Task: estimate the r2SCAN+rVV10 result for a nonpolar o-phase (Pbcn) HfO2 (101) film with 8 layers of metal ions and vacuum on both sides (bare slab, Miller indices for a 4.9 × 5.7 × 5.2 Å cell) (remark: the same calculation in HSE06 missed its lab check; the k-mesh can miss a band edge).
Answer: IE from the bulk valence band edge (two-face mean) 7.21 eV

Q: What does r2SCAN+rVV10 give for a free-standing Hf0.5Zr0.5O2 slab (parent phase: monoclinic P21/c, orientation: (001), cation layers: 6) (clean slab, biaxial strain ε = -1.5%, Hf planes alternating with Zr planes) (remark: the same calculation in HSE06 missed its lab check; the k-mesh can miss a band edge)?
A: The depth of the bulk valence band maximum below the higher of the two surface vacuum levels is 7.89 eV and the ionisation potential from the bulk valence band maximum at the lower-vacuum-level face is 7.77 eV.

Q: What does r2SCAN+rVV10 give for an unsupported 10-cation-layer (011) slab cleaved from ferroelectric o-ZrO2 (Pca21) (without surface passivation, polar axis along [001], surfaces designated by the film's polarization as cut) (remark: not checked against measurements; the film left that phase as it relaxed, and what it became depends on the search; the k-mesh can miss a band edge)?
A: The ionization energy I at the face with positive polarization charge is 6.18 eV, the VBM depth below the vacuum level of the negative polar face is 6.18 eV, the EA (positive polar face) is 2.04 eV, the E_vac − E_CBM at the negative polar face is 2.04 eV and the computed energy band gap (counting any surface states) is 4.1 eV.